{"compound": "pyrite-type PdAs₂ (100) surface", "method": "r²SCAN", "remark": "on (100), nearest to As", "DFT-r2SCAN reaction barrier for O₂ dissociation from the adsorbed molecular precursor [eV]": 0.06, "r²SCAN co-adsorption energy of adjacent O₂ fragments [eV]": -2.22}